formula, theory, "r_void,max (void center to nearest nucleus) [Å]"
Σ65 (810)[001] symmetric tilt grain boundary in fcc Al, r²SCAN, 2.46